Simulation summary

Compound  System  Theory  Remark  Core-level Ga 2p binding-energy shift (relative to its element's mean in the defect-free film) [eV]
amorphous Ga-Zn oxide (Ga:Zn = 5:1)  Ga atom (neighbours O at 1.80, 1.81, 1.84 and 1.89 Å; nearest metal Ga at 3.13 Å; 2.36 Å from the defect) at interstitial H (charge +1; as a hydroxyl; nearest metals Ga at 2.4 Å, Zn at 2.5 Å, Zn at 2.5 Å, Ga at 2.6 Å and Ga at 2.8 Å)  HSE06 ΔSCF on r2SCAN geometries  not checked against measurements; a learned potential made the glass; without the cell's charged background, about 0.2 eV higher per unit of positive charge  -0.16
a-GaZnO (Ga:Zn = 2:1)  Ga atom (with a share of the trapped electrons; neighbours O at 1.86, 1.88 and 2.03 Å; nearest metal Ga at 2.55 Å; 1.73 Å from the defect) at an O vacancy holding one H (charge -1; as H on metal; the missing O was bonded to 3 Ga; nearest metals Ga at 1.6 Å, Ga at 1.7 Å, Ga at 2.2 Å, Zn at 3.3 Å and Ga at 3.5 Å)  HSE06 ΔSCF on r2SCAN geometries  not checked against measurements; a learned potential made the glass; metals trap two of the electrons; without the cell's charged background, about 0.2 eV higher per unit of positive charge  -0.49